1. Hg2SnBi5 (space group No. 8): DFT-PBEsol ⟨dNN⟩ (Sn site, 8-fold coordination) 3.289 Å